Calculated properties

* BaGeH3 (C2): HSE06 cell volume per atom 18 Å^3/atom